Calculated properties

rearranged form of amorphous SiO2 with F, one impact of a neutral 15 eV Ar atom, incident along the normal, aimed at a point 0.1 Å from the middle of the widest gap between the top atoms, on a line that passes 1.84 Å from F 0.5 Å below the top and 1.56 Å from O 1.2 Å below the top, slab at 0 K | r2SCAN molecular dynamics (remark: not checked against measurements; one trajectory, not a mean; a learned potential made the glass) | exit angle of the reflected Ar (from the normal): 30 degrees | scattering angle of the reflected Ar (from its incident direction): 150 degrees
graphite(0001) surface, one impact of a neutral 5 eV Ar atom, polar angle of incidence 60°, impact parameters of 1.80 Å and 0.95 Å with respect to two first-layer C atoms, surface temperature 0 K | r2SCAN molecular dynamics (remark: not checked against measurements; one trajectory, not a mean) | exit angle of the reflected Ar (from the normal): 67 degrees | scattering angle of the reflected Ar (from its incident direction): 53 degrees